| compound | space group | system | functional | remark | result |
|---|---|---|---|---|---|
| rock salt-type Al₀.₈₃Sc₀.₁₇N:Lu (8.33% of cations) | - | 0 GPa, Al₃₆Sc₈Lu₄N₄₈ quasirandom supercell, single configuration | r2SCAN+rVV10 | not checked against measurements | a-axis length 4.199 angstrom |
| amorphous SiO2 with 4.1 OH per nm² | - | N atom (in C4H12NSi; bonded to H, C and Si; accepting an H bond from O) of the adsorbed product of the step O-H* + SiH2(NHtBu)2 → O-SiH2(NHtBu)* + tBuNH2, coverage 0.69 per nm² | HSE06 ΔSCF on r2SCAN+rVV10 geometries | its lab check passed, but had no case like this; one small patch, and a learned potential made the glass; the surface is metastable, as it has a lower form; the product may have lower forms | EB(N 1s) (adsorbate-free surface E_vac = 0, calibrated to one experimental line) 404.29 eV |
| the gas-phase dissociative electron attachment e⁻ + SrO → Sr + O⁻ | - | - | ωB97M-V//ωB97X-D3(BJ) | not checked against measurements | Eth (thermochemical, 0 K) 2.54 eV |
| overall reaction Mo(CH₂CHCHCH₂)₃(g) + 12 H₂O(g) → Mo(s) + 12 CO(g) + 21 H₂(g) | - | - | r2SCAN+rVV10//rev-vdW-DF2 | this method missed its lab check, putting depositions too far uphill | electronic energy of reaction 21.37 eV; Gibbs free energy of reaction at 200 °C and 1 bar partial pressure of each gas 4.31 eV; Gibbs free energy of reaction at 300 °C and 1 bar partial pressure of each gas 1.67 eV; Gibbs free energy of reaction at 400 °C and 1 bar partial pressure of each gas -1.00 eV |
| NiSi₂ thermal ALD with alternating Ni(CH₂CHCH₂)₂ and SiH₂I₂ pulses, Ni(CH₂CHCH₂)₂ first, on Si-terminated NiSi₂(111) | - | doses: 10 Pa for 2 s then 100 Pa for 10 s, with 5 s purges | a mean-field microkinetic model on optB88-vdW//rev-vdW-DF2 (worse than guessing on published processes) | this model missed its lab check; growth from the precursor alone may be false; the model has no sink for the precursor's carbon, so any that stays limits growth; saturation is unsure, as dense layers rebuild the surface; unlimited, CVD-like growth from an endless supply of gas, off the film's composition, with solid C favoured | net Ni loading per cycle at T = 400 °C 410 atoms/nm²; net Si loading per cycle at T = 400 °C 0.12 atoms/nm² |
| amorphous InGaZnO4 | - | Zn atom (bonded to 4 O; 3.57 Å from the defect) at interstitial H (charge -1; as H on metal; nearest metals In at 1.8 Å, In at 2.0 Å, Ga at 3.0 Å, Ga at 3.0 Å and In at 3.1 Å) | LAK on r2SCAN geometries | such values missed their lab check; a learned potential made the glass; usually not the lowest form at this charge; includes a lasting rearrangement of the glass | ⁶⁷Zn quadrupole coupling constant (C_Q) 16.2 MHz |
| 4H-SiC | P6₃mc, no. 186 | complex formed by the silicon vacancy and nitrogen incorporated on the carbon sublattice, 4H polytype, charge 0, spin 3/2, on the hexagonal site of C and the quasi-cubic site of Si, about Cs symmetry, nucleus: Si with 4 C at 1.85 to 1.89 Å, 1.85 Å from the atom with the most spin, mean of 4 alike | HSE06 | a state with opposed spins is lower; not HSE06's ground state; the isotropic part lacks core polarization | smallest-magnitude principal value of the ²⁹Si hyperfine tensor 10.4 MHz; median-magnitude eigenvalue of A(²⁹Si) 10.8 MHz; largest-magnitude principal value of the ²⁹Si hyperfine tensor 11.4 MHz |
| orthorhombic NbPd₂ | Immm, no. 71 | - | HSE06 | not checked against measurements | total Fermi surface area, summed over both spins 34.9 Å⁻²; Fermi velocity averaged over the Fermi surface 7.32 ×10⁵ m/s; density of states at the Fermi level 0.486 states/(eV atom) |
| bare Au(111) | - | - | r2SCAN+rVV10 | the real surface's reconstruction is left out | WF 5.26 eV |
| amorphous indium gallium zinc oxide with an atomic ratio of In:Ga:Zn = 5:1:3 | - | Zn atom (bonded to 4 O; 3.78 Å from the defect) at an O vacancy holding one H (charge +1; as H on metal; the missing O was bonded to 2 In and 2 Zn; nearest metals Zn at 1.7 Å, In at 2.5 Å, In at 2.7 Å, Zn at 2.8 Å and Ga at 3.1 Å) | HSE06 on r2SCAN geometries | such values missed their lab check; a learned potential made the glass; includes a lasting rearrangement of the glass | ⁶⁷Zn quadrupole coupling constant (C_Q) 14.2 MHz |
| otherwise H-covered Si(001)-2×1 | - | reaction SiHCl3(g) → SiHCl2* + Cl* (dissociative adsorption) at neighbouring atoms of two dimers in one row (bare Ge and bare Ge), 2.36 nm² cell | transition-state theory on RPBE//r2SCAN+rVV10 | r2SCAN+rVV10 missed its lab check on barriers | log10 of the number of barrier crossings per second per free site from the gas at 1 Torr, 400 °C -3.3; log10 of the number of barrier crossings per second per free site from the gas at 1 Torr, 600 °C -2.2; log10 of the number of barrier crossings per second per free site from the gas at 1 Torr, 800 °C -1.4; log10 of the number of barrier crossings per second per free site from the gas at 1 Torr, 1000 °C -0.9 |
| WF₅_ads + AlH₃F_ads → WHF₅_ads + AlH₂F_ads over W(110) | - | - | harmonic transition-state theory on optB88-vdW//rev-vdW-DF2 | the same calculation in rev-vdW-DF2 missed its lab check on barriers; only an estimate, as no saddle converged; further bonds break past the saddle | log10 of the forward rate constant in s⁻¹ at 200 °C, per site at unit coverages 1.8; log10 of the forward rate constant in s⁻¹ at 300 °C, per site at unit coverages 3.8; log10 of the forward rate constant in s⁻¹ at 400 °C, per site at unit coverages 5.2; 300 °C reverse rate constant per site at unit coverages, log10(k/s⁻¹) 13.1 |
| MoSi₂(s) formation via Mo(CO)₆(g) + 2 SiH₄(g) → MoSi₂(s) + 6 CO(g) + 4 H₂(g) | - | - | optB88-vdW//rev-vdW-DF2 | this method missed its lab check, putting depositions too far uphill | electronic energy of reaction 3.69 eV; Gibbs free energy of reaction at 200 °C and 1 bar partial pressure of each gas -1.06 eV; Gibbs free energy of reaction at 300 °C and 1 bar partial pressure of each gas -1.95 eV; Gibbs free energy of reaction at 400 °C and 1 bar partial pressure of each gas -2.85 eV |
| zirconium substituting for tungsten next to one hydrogen adatom in free-standing monolayer 2H-WS₂ | - | - | HSE06 | the same atoms are lower as another defect; not checked against measurements | Eb for neutral pair from neutral constituents (> 0 is attractive) 1.72 eV |
| tetragonal ScAu₂ | I4/mmm, no. 139 | r2SCAN-optimized geometry | LAK + Boltzmann transport with a constant mean free path | the same calculation in r2SCAN missed its lab check; the mean Hall coefficient's sign depends on the scattering that is assumed | weak-field ordinary Hall coefficient at 295 K with the magnetic field along the a axis -1.28 ×10⁻¹⁰ m³/C; ordinary Hall resistivity per unit field ρH/B at 295 K for weak B along c (negative for electron-like conduction) 3.18 ×10⁻¹⁰ m³/C; directionally averaged low-field Hall coefficient R0 at T = 295 K 0.207 ×10⁻¹⁰ m³/C |
| an isolated pair of neutral Ru and I atoms | - | lowest electronic state found, spin-unrestricted | scalar-relativistic r2SCAN | spin-contaminated, so the true ground state's may differ | net number of unpaired electrons at 0.5 Å 1 |